First-principles data

amorphous Si2N2O surface (NH2: 1.7 nm⁻², OH: 3.4 nm⁻², NH: 3.4 nm⁻²) with adsorbed HCl, coverage 0.85 per nm², reacted: split into Cl (unbound) and H (on N), 1 Cl-H bond opened / ωB97M-V//r2SCAN+rVV10 (remark: not checked against measurements; one small patch, and a learned potential made the glass; the surface is metastable, as it has a lower form; other products may be lower) / reactive adsorption energy from the gas (negative if exothermic) -0.97 eV
enol form of acetylacetone adsorbed on the clean AlN(10-10) surface, coverage 1.08 per nm², reacted: split into C5H7O2 (on Al and N) and H (on N), 1 O-H bond opened / ωB97M-V//r2SCAN+rVV10 (remark: not checked against measurements; other products may be lower) / reactive adsorption energy from the gas (negative if exothermic) -5.31 eV
CO2 adsorbed on amorphous SiO2 with 4.1 Si-CH3 per nm², coverage 0.69 per nm², reacted: C2H3O2 (with CH3 from the surface, on Si) / ωB97M-V//r2SCAN+rVV10 (remark: not checked against measurements; one small patch, and a learned potential made the glass; other products may be lower) / reactive adsorption energy from the gas (negative if exothermic) -0.85 eV
Cl2 adsorbed on Ge(100)-(2×1), with one H on each dimer atom, coverage 0.78 per nm², reacted: split into 2 × Cl (on Ge), 1 Cl-Cl bond opened / HSE06-D3//r2SCAN+rVV10 (remark: not checked against measurements; other products may be lower) / reactive adsorption energy from the gas (negative if exothermic) -3.16 eV
H2S(ads) on bare monoclinic-phase ZrO2(001), coverage 0.93 per nm², reacted: split into SH (on Zr) and H (on O), 1 S-H bond opened / rev-vdW-DF2//r2SCAN+rVV10 (remark: not checked against measurements; the surface is metastable, as it has a lower form; other products may be lower) / reactive adsorption energy from the gas (negative if exothermic) -2.06 eV
H2O adsorbed on amorphous Si3N4 with 4.3 F and 4.3 NH per nm², coverage 0.86 per nm², reacted: split into OH (on Si) and H (on N), 1 O-H bond opened / rev-vdW-DF2//r2SCAN+rVV10 (remark: not checked against measurements; one small patch, and a learned potential made the glass; the surface is metastable, as it has a lower form; other products may be lower) / reactive adsorption energy from the gas (negative if exothermic) -1.49 eV
H2 adsorbed on bare W(110), coverage 0.88 per nm², reacted: split into 2 × H (on W), 1 H-H bond opened / vdW-DF2 (remark: the same calculation in r2SCAN+rVV10 missed its lab check; other products may be lower) / reactive adsorption energy from the gas (negative if exothermic) -1.00 eV
atomic H adsorbed on Si(111), with one H on each top Si atom, coverage 0.87 per nm², reacted: H2 (with H from the surface, unbound) / ωB97M-V//r2SCAN+rVV10 (remark: not checked against measurements; other products may be lower) / reactive adsorption energy from the gas (negative if exothermic) -1.03 eV
atomic N on GaN(0001) with OH on 75% and H2O on 25% of the top Ga atoms, coverage 0.95 per nm², reacted: NOH2 (with H2O from the surface, on Ga) / RPBE-D3//r2SCAN+rVV10 (remark: not checked against measurements; the slab has an unscreened polarization field; the surface is metastable, as it has a lower form; other products may be lower) / reactive adsorption energy from the gas (negative if exothermic) -2.44 eV
AlMe3 adsorbed on Mo(110), with half a layer of O in threefold hollows (2×1), coverage 0.89 per nm², reacted: split into AlC2H6 (on O) and CH3 (on Mo), 1 Al-C bond opened / rev-vdW-DF2 (remark: not checked against measurements; counts from the monomer, though the vapour can be largely dimers; other products may be lower) / reactive adsorption energy from the gas (negative if exothermic) -2.37 eV
N2O adsorbed on bare RuAl(110), coverage 1.00 per nm², reacted: split into N2 (on Ru) and O (on Al and Ru), 1 N-O bond opened / r2SCAN+rVV10 (remark: this method missed its lab check; other products may be lower) / reactive adsorption energy from the gas (negative if exothermic) -4.81 eV
SiMe3(OMe) adsorbed on hydroxylated monoclinic HfO2(-111), with 2.3 terminal OH and 2.3 bridging OH per nm², coverage 0.76 per nm², reacted: split into SiC3H9 (on O) and CH3O (on Hf), 1 Si-O bond opened / ωB97M-V//r2SCAN+rVV10 (remark: not checked against measurements; other products may be lower) / reactive adsorption energy from the gas (negative if exothermic) -1.53 eV
InMe3 adsorbed on bare β-Mo2N(001), coverage 0.69 per nm², reacted: split into InCH3 (on Mo) and 2 × CH3 (on Mo), 2 In-C bonds opened / rev-vdW-DF2 (remark: the same calculation in r2SCAN+rVV10 missed its lab check; the surface is metastable, as it has a lower form; other products may be lower) / reactive adsorption energy from the gas (negative if exothermic) -2.55 eV
SiCl4 on clean amorphous Al2O3, coverage 0.90 per nm², reacted: split into SiCl2 (on O) and 2 × Cl (on Al), 2 Si-Cl bonds opened / RPBE-D3//r2SCAN+rVV10 (remark: not checked against measurements; one small patch, and a learned potential made the glass; other products may be lower) / reactive adsorption energy from the gas (negative if exothermic) -2.52 eV
SiH3Cl adsorbed on bare CoSi2(111), ending in a Si-Co-Si trilayer, coverage 0.91 per nm², reacted: split into SiH3 (on Co and Si) and Cl (on Co and Si), 1 Si-Cl bond opened / r2SCAN+rVV10 (remark: not checked against measurements; other products may be lower) / reactive adsorption energy from the gas (negative if exothermic) -1.51 eV
AlMe3 adsorbed on bare β-Ga2O3(010), coverage 0.73 per nm², reacted: split into AlC2H6 (on Ga and O) and CH3 (on Ga), 1 Al-C bond opened / ωB97M-V//r2SCAN+rVV10 (remark: not checked against measurements; counts from the monomer, though the vapour can be largely dimers; the surface is metastable, as it has a lower form; other products may be lower) / reactive adsorption energy from the gas (negative if exothermic) -4.86 eV
Cr(CO)6 on an otherwise clean Cu(111) surface, coverage 1.14 per nm², reacted: split into CrC5O5 (on Cu) and CO (on Cu), 1 Cr-C bond opened / vdW-DF2 (remark: the same calculation in r2SCAN+rVV10 missed its lab check; other products may be lower) / reactive adsorption energy from the gas (negative if exothermic) -0.09 eV
acetylacetone (enol) adsorbed on bare wurtzite ZnO(10-10), coverage 0.75 per nm², reacted: split into C5H7O2 (on Zn) and H (on O), 1 O-H bond opened / ωB97M-V//r2SCAN+rVV10 (remark: other products may be lower) / reactive adsorption energy from the gas (negative if exothermic) -2.53 eV
GeH4 adsorbed on bare NiAl(110), coverage 1.08 per nm², reacted: split into GeH3 (on Ni) and H (on Ni), 1 Ge-H bond opened / vdW-DF2 (remark: the same calculation in r2SCAN+rVV10 missed its lab check; other products may be lower) / reactive adsorption energy from the gas (negative if exothermic) -0.16 eV
SiH4 adsorbed on bare Ir(111), coverage 0.98 per nm², reacted: split into SiH (on Ir) and 3 × H (on Ir), 3 Si-H bonds opened / r2SCAN+rVV10 (remark: this method missed its lab check) / reactive adsorption energy from the gas (negative if exothermic) -3.65 eV
SiH3/c-TaN(100), clean surface, distorted, coverage 0.65 per nm², reacted: split into SiH (on N and Ta) and 2 × H (on Ta), 2 Si-H bonds opened / rev-vdW-DF2 (remark: the same calculation in r2SCAN+rVV10 missed its lab check; the thin slab distorts; the surface is metastable, as it has a lower form; other products may be lower) / reactive adsorption energy from the gas (negative if exothermic) -2.98 eV
GaEt3 adsorbed on hydroxylated bixbyite In2O3(111), with 3.4 bridging OH per nm², coverage 0.56 per nm², reacted: split into GaC4H10 (on O) and C2H5 (on O), 1 Ga-C bond opened / RPBE-D3//r2SCAN+rVV10 (remark: not checked against measurements; electrons probably enter the slab's conduction band, so it's sensitive to the cell and method; other products may be lower) / reactive adsorption energy from the gas (negative if exothermic) -1.58 eV
F2/TiN(100), clean surface, coverage 0.86 per nm², reacted: split into 2 × F (on Ti), 1 F-F bond opened / vdW-DF2 (remark: the same calculation in r2SCAN+rVV10 missed its lab check) / reactive adsorption energy from the gas (negative if exothermic) -9.00 eV
Cl2 adsorbed on Ru(0001), with a full layer of H in fcc hollows, coverage 0.99 per nm², reacted: split into 2 × Cl (on Ru), 1 Cl-Cl bond opened / vdW-DF2 (remark: not checked against measurements; other products may be lower) / reactive adsorption energy from the gas (negative if exothermic) -1.65 eV
SiMe3(NMe2) adsorbed on bare rutile SnO2(110), coverage 0.78 per nm², reacted: its Si on 1 O, rearranged, and in the adsorbate 1 Si-C bond opened and 1 C-N bond formed / RPBE-D3//r2SCAN+rVV10 (remark: not checked against measurements; electrons probably enter the slab's conduction band, so it's sensitive to the cell and method; depends on the slab's thickness; other products may be lower) / reactive adsorption energy from the gas (negative if exothermic) -2.62 eV
trisilylamine adsorbed on bare Si0.5Ge0.5(100), with buckled dimers (p(2×2)), coverage 0.82 per nm², reacted: split into SiH3 (on Ge) and Si2NH6 (on Si), 1 Si-N bond opened / ωB97M-V//r2SCAN+rVV10 (remark: the same calculation in r2SCAN+rVV10 missed its lab check; one random arrangement of the alloy; other products may be lower) / reactive adsorption energy from the gas (negative if exothermic) -2.29 eV
AlCl3 on a fluorinated rutile GeO2(110) slab with 5.6 terminal and 5.6 bridging F per square nanometre, coverage 0.93 per nm², reacted: split into AlFCl2 (with F from the surface, on F) and Cl (on Ge), 1 Al-Cl bond opened / r2SCAN+rVV10 (remark: not checked against measurements; depends on the slab's thickness; counts from the monomer, though the vapour can be largely dimers; other products may be lower) / reactive adsorption energy from the gas (negative if exothermic) -1.06 eV
SiHCl3/anatase TiO2(101) adsorption system with a bare substrate, coverage 0.86 per nm², reacted: split into SiHCl2 (on O and Ti) and Cl (on Ti), 1 Si-Cl bond opened / HSE06-D3//r2SCAN+rVV10 (remark: not checked against measurements; other products may be lower) / reactive adsorption energy from the gas (negative if exothermic) -1.93 eV
SiHCl3 adsorbed on OH-terminated amorphous InGaZnO4 (6.9 OH nm⁻²), coverage 0.86 per nm², reacted: split into SiHCl2 (on O) and Cl (on Ga), 1 Si-Cl bond opened / RPBE-D3//r2SCAN+rVV10 (remark: not checked against measurements; one small patch, and a learned potential made the glass; the surface is metastable, as it has a lower form; other products may be lower) / reactive adsorption energy from the gas (negative if exothermic) -1.97 eV
SiHCl3 on an otherwise clean Rh(111) surface, coverage 1.01 per nm², reacted: split into SiCl2 (on Rh), H (on Rh) and Cl (on Rh), 1 Si-H and 1 Si-Cl bonds opened / rev-vdW-DF2 (remark: the same calculation in r2SCAN+rVV10 missed its lab check; other products may be lower) / reactive adsorption energy from the gas (negative if exothermic) -3.07 eV
HBr adsorbed on bare Co(0001), coverage 1.19 per nm², reacted: split into Br (on Co) and H (on Co), 1 Br-H bond opened / RPBE (remark: the same calculation in r2SCAN+rVV10 missed its lab check; other products may be lower) / reactive adsorption energy from the gas (negative if exothermic) -1.68 eV
adsorbed HF on hydroxylated bixbyite-type Y2O3(111), 3.1 bridging OH/nm², coverage 0.52 per nm², reacted: split into F (on Y) and H (on O), 1 F-H bond opened / RPBE-D3//r2SCAN+rVV10 (remark: not checked against measurements; other products may be lower) / reactive adsorption energy from the gas (negative if exothermic) -2.01 eV